First-principles data

DFT-LDA run on trigonal thallium titanium tin fluoride (Tl4TiSnF12) [P-3m1], Pb_{Tl} center (site 2 of 2), 1 of 8 replaced finished: net magnetic moment of the simulation cell (spin only) = 1 Bohr magnetons, largest atomic spin magnetic moment = 0.133 Bohr magnetons
DFT-LDA run on rhombohedral lead titanium bromide (PbTiBr6) [R3], sheet, 2L (remark: doubtful) finished: ionization energy = 6.9 eV
GGA-PBEsol run on tetragonal GeC3 [P-4m2] finished: calculated maximum gap around the Fermi energy = 1.227 eV, calculated electronic gap between occupied and empty levels = 1.227 eV
DFT-LDA run on CoNi3Si8 [Pm-3m], neutral Co interstitial, 24-atom cell, from the pure elements (remark: doubtful: it includes the strain energy of another functional's geometry) finished: E_form = -0.2 eV
revPBE run on wurtzite AlAs(10-10) surface [P63mc], 13.9 Å thick film finished: electron affinity = 3.6 eV [experiment: AlAs (F-43m): electron affinity = 3.5 eV (approximate value)]
GGA-PBE run on monoclinic cesium rubidium gallium sulfide (CsRbGa2S4) [C2] finished: formation energy = -1.1 eV atom⁻¹
r2SCAN+D3(BJ)-ATM+SOC run on monoclinic TaSnS2Se2 [Pm], sheet, 1 monolayer finished: density of electronic states g(E) within roughly 0.2 eV on either side of the Fermi level = 0.409 states/eV per atom
PET-OMat-S+D3(BJ) (machine-learned potential) run on PbSiC2 [R3m], In substituting for Pb, under -1% of biaxial strain in the (0001) plane (on the ordered crystal's own axes), 1 in 7 finished: ΔE_sub = -0.9 eV
GGA-PBE run on tetragonal In4NP2Sb [P-4m2], Ge_{P} center, 1 of 8 replaced finished: length of lattice vector a = 4.161 Å, length of lattice vector c = 11.89 Å, doped-site bond distance d_avg, averaged over the 4 nearest neighbours = 2.590 Å, relative change in mean atomic volume = 0.775 %
GFN1-xTB (tight binding) run on orthorhombic niobium molybdenum selenide (NbMo3Se8) [Imm2], W_{Mo} center (site 2 of 2), 1 of 6 replaced (remark: doubtful: the average over energy may be far from the value at the Fermi level itself, and can even change the other way) finished: density of electronic states g(E) within roughly 0.4 eV on either side of the Fermi level = 0.301 states/eV per atom
GGA-PBEsol run on trigonal Si3GeSn2 [P3m1] finished: length of lattice vector a = 4.128 Å, length of lattice vector c = 10.16 Å
DFT-LDA run on CaF2 [Fm-3m], neutral Ca vacancy, 48-atom cell, F-rich finished: E_form = 2.2 eV
GGA-PBEsol run on orthorhombic barium cadmium arsenide (Ba2CdAs2) [Cmc21] finished: calculated min. direct gap = 0.452 eV
GGA-PBE run on InGaAl2N4 [I-4], Zn substituting for Al (site 2 of 2), 1 in 8 finished: calculated maximum gap around the Fermi energy = 1.602 eV, calculated electronic gap between occupied and empty levels = 0.000 eV
GGA-PBEsol run on tetragonal intermetallic Hf2Au(110) surface [I4/mmm], 9.1 Å thick film finished: WF = 3.9 eV
PET-OMAD-S+D3(BJ) (machine-learned potential) run on orthorhombic gallium aluminum phosphide (GaAl2P3) [Imm2], (100) surface, 7.7 Å thick film finished: surface energy γ = 1.3 J/m2
GGA-PBEsol run on HfSSe, I_{S} center in a sheet, dopant: I, 8.33% finished: distance between the outermost atomic planes = 3.564 Å, doped-site bond distance d_avg, averaged over the 3 nearest neighbours = 2.999 Å, relative change in area per atom = 0.121 %
DFT-LDA run on hexagonal Ni2PAs [P-6m2] finished: average volume per atom = 13 Å³/atom
PBE+D3 run on monoclinic InGaPAs(010) surface [Cm], 4.1 Å thick film finished: ionization energy = 5.6 eV
r²SCAN run on cubic sodium telluride (Na2Te) [Fm-3m] (remark: doubtful: it includes the strain energy of another functional's geometry) finished: formation energy = -1.1 eV atom⁻¹ [experiment: formation enthalpy = -353 kJ/mol, or -1.22 eV/atom (cubic, 298 K)]
AM05 run on NaTl [Fd-3m], (001) surface, 7.5 Å film (remark: doubtful: it includes the strain energy of another functional's geometry) finished: surface energy γ = 0.4 J/m2
GGA-PBE run on orthorhombic intermetallic Pd2Al [Pnma] finished: length of lattice vector a = 5.477 Å, b-axis lattice constant = 4.104 Å, length of lattice vector c = 7.877 Å, density ρ = 8.998 g/cm^3, mean NN distance = 2.571 Å, separation of the closest pair of atoms = 2.571 Å [experiment: density = 9.339 g/cm³ (X-ray)]
HSE run on monoclinic ZnPTe3 [C2/m], sheet, 2L finished: calculated min. direct gap = 1.015 eV
WC run on GaAlAsSb [P3m1], (11-20) surface, 8.4 Å film finished: electron affinity = 3.8 eV
GGA-PBE run on YTaO4 [P21], (100) surface, 10.2 Å film (remark: doubtful: it includes the strain energy of another functional's geometry) finished: surface energy γ = 1.0 J/m2
GGA-PBEsol run on orthorhombic SnGeO4 [Cmmm], vanadium substitutional on tin, 1 of 4 replaced finished: length of lattice vector a = 6.417 Å, b-axis lattice constant = 6.503 Å, length of lattice vector c = 3.022 Å, doped-site bond distance d_avg, averaged over the 6 nearest neighbours = 1.944 Å, relative change in mean atomic volume = -2.483 %
GGA-PBEsol run on BaSnS2 [P21/c], (010) surface, 6.0 Å film finished: electron affinity = 2.0 eV
GGA-PBEsol run on 4H-Ge, V_{Ge}^0 center (site 1 of 2), 32-site supercell finished: mean outward relaxation of the nearest neighbours around the defect = -0.316 Å, largest host-atom relaxation distance = 0.488 Å
HSE06@PBE run on monoclinic HfO2(001) surface, 7.9 Å thick film finished: electron affinity = 2.3 eV [experiment: HfO2 (phase not stated): electron affinity = 2.5 eV]
HSE06@PBE run on cadmium telluride (CdTe), (10-10) film, film thickness ~12 Å finished: electron affinity = 3.7 eV
GGA-PBEsol run on anatase TiO2(110) surface, 4.0 Å thick film finished: mean NN distance = 1.822 Å, slab thickness between the outermost nuclei = 2.795 Å, separation of the closest pair of atoms = 1.782 Å
r²SCAN run on orthorhombic intermetallic Mg5AlZn2 [Amm2] (remark: doubtful: the cell and its end members may not have kept one structure) finished: energy of mixing ΔE_mix (reference states: Mg5Al3 and Mg5Zn3, both in space group Amm2) = 7.367 meV/atom